{"compound": "unsupported (111) nanosheet of 8 cation layers taken from the cubic P4̄3m polymorph of ZrO₂", "system": "clean surface, symmetry-constrained", "method": "r2SCAN+rVV10", "remark": "not checked against measurements; keeps its phase only while its symmetry is held", "surface stress f along the 7.22 Å cell axis (f > 0 for tension) [N/m]": 5.33, "diagonal component of the surface stress tensor perpendicular to the 7.22 Å lattice vector (tension taken as positive) [N/m]": 5.33, "absolute shear surface stress along the 7.22 Å lattice vector [N/m]": 0.00}